Computed values

few-layer WS₂ (N = 6) with AbA BcB CaC BcB CaC AbA stacking, sites lettered from the bottom, anions in capitals by DFT-LDA (remark: not checked against measurements) -> van der Waals gap between the facing atomic planes of layers 1 and 2 from the bottom 2.934 Å, van der Waals gap between the facing atomic planes of layers 2 and 3 from the bottom 2.940 Å, van der Waals gap between the facing atomic planes of layers 3 and 4 from the bottom 2.944 Å, van der Waals gap between the facing atomic planes of layers 4 and 5 from the bottom 2.942 Å, van der Waals gap between the facing atomic planes of layers 5 and 6 from the bottom 2.934 Å